## bixbyite yttrium(III) oxide, Ag(i) defect
HSE06 hybrid DFT results
distance from the Ag atom to its nearest neighbour, O (charge +3): 2.21 Å
distance from the Ag atom to its nearest neighbour, O (charge +2): 2.22 Å
distance from the Ag atom to its nearest neighbour, O (charge +1): 2.37 Å

## IGZO (ZnInGaO4) in R3m, rhombohedral, Ag(i) defect
DD-RSH-CAM results
distance from the Ag atom to its nearest neighbour, O (charge +3): 2.12 Å
distance from the Ag atom to its nearest neighbour, O (charge +2): 2.09 Å
distance from the Ag atom to its nearest neighbour, O (charge +1): 2.22 Å

## dicopper oxide (Cu2O) in Pn-3m, cubic, Ag(Cu) defect
HSE06 hybrid DFT results
distance from the Ag atom to its nearest neighbour, O (charge 0): 2.10 Å
displacement of the Ag atom from the lattice site (charge 0): 0.00 Å

## α-gallia, Ag(Ga) defect
HSE06 hybrid DFT results
distance from the Ag atom to its nearest neighbour, O (charge -1): 2.06 Å
displacement of the Ag atom from the lattice site (charge -1): 0.11 Å
distance from the Ag atom to its nearest neighbour, O (charge -2): 2.12 Å
displacement of the Ag atom from the lattice site (charge -2): 0.50 Å

## t-zirconium oxide, Ag(Zr) defect
HSE06 hybrid DFT results
distance from the Ag atom to its nearest neighbour, O (charge +1): 1.97 Å
displacement of the Ag atom from the lattice site (charge +1): 0.41 Å
distance from the Ag atom to its nearest neighbour, O (charge 0): 1.97 Å
displacement of the Ag atom from the lattice site (charge 0): 0.40 Å
distance from the Ag atom to its nearest neighbour, O (charge -1): 1.98 Å
displacement of the Ag atom from the lattice site (charge -1): 0.38 Å

## α-aluminium oxide in R-3c, rhombohedral, Ag(i) defect
HSE06 hybrid DFT results
remark: the guest may have taken a host atom's site
distance from the Ag atom to its nearest neighbour, O (charge +4): 1.94 Å
distance from the Ag atom to its nearest neighbour, O (charge +3): 2.00 Å
distance from the Ag atom to its nearest neighbour, O (charge +2): 2.00 Å
distance from the Ag atom to its nearest neighbour, O (charge +1): 2.03 Å

## cubic indium sesquioxide, Ag(In) defect, on the 24d site with 6 O neighbours at a mean 2.19 Å
HSE06 hybrid DFT results
distance from the Ag atom to its nearest neighbour, O (charge +2): 1.98 Å
displacement of the Ag atom from the lattice site (charge +2): 0.09 Å
distance from the Ag atom to its nearest neighbour, O (charge +1): 2.00 Å
displacement of the Ag atom from the lattice site (charge +1): 0.06 Å
distance from the Ag atom to its nearest neighbour, O (charge 0): 1.98 Å
displacement of the Ag atom from the lattice site (charge 0): 0.16 Å

## rutile titanium(IV) oxide, Ag(i) defect
HSE06 hybrid DFT results
distance from the Ag atom to its nearest neighbour, O (charge +3): 1.90 Å
distance from the Ag atom to its nearest neighbour, O (charge +1): 2.10 Å

## sinoite (disilicon dinitride oxide), Ag(Si) defect
DD-RSH-CAM results
distance from the Ag atom to its nearest neighbour, O (charge +1): 1.91 Å
displacement of the Ag atom from the lattice site (charge +1): 0.67 Å
distance from the Ag atom to its nearest neighbour, O (charge 0): 1.92 Å
displacement of the Ag atom from the lattice site (charge 0): 0.58 Å
distance from the Ag atom to its nearest neighbour, O (charge -1): 1.97 Å
displacement of the Ag atom from the lattice site (charge -1): 0.41 Å

## MgO in Fm-3m, Ag on Mg's site
HSE06 hybrid DFT results
remark: this charge state isn't settled
distance from the Ag atom to its nearest neighbour, O (charge -1): 2.29 Å
displacement of the Ag atom from the lattice site (charge -1): 0.00 Å

## PbZrO3 in Pbam, Ag on Pb's site, on the 4h site with 8 O neighbours at a mean 2.73 Å
r2SCAN meta-GGA results
distance from the Ag atom to its nearest neighbour, O (charge +1): 1.99 Å
displacement of the Ag atom from the lattice site (charge +1): 1.31 Å
distance from the Ag atom to its nearest neighbour, O (charge -1): 2.40 Å
displacement of the Ag atom from the lattice site (charge -1): 0.11 Å
distance from the Ag atom to its nearest neighbour, O (charge -3): 2.93 Å
displacement of the Ag atom from the lattice site (charge -3): 0.79 Å